Computed values

| formula | symmetry | case | functional | result |
|---|---|---|---|---|
| TiTaVSi6 | P2 | -1% biaxial strain in the (001) plane | DFT-r2SCAN | longest distance from Ta to its first shell of neighbours 2.711 Å; strain normal to the (001) plane 0.385 % |
| WRu2Co3 | P3m1 | - | DFT-PBEsol | volume 12.4 Å³/atom |
| Si2GeO6 | No. 21 | +2% biaxial strain parallel to (001) | DFT-r2SCAN | longest distance from Ge to its first shell of neighbours 1.732 Å; strain normal to the (001) plane -2.532 % |
| ordered InSe0.75S0.25 | No. 156 | - | PET-MAD-S 1.6+D3(BJ) (machine-learned potential) | volume 28.6 Å³/atom |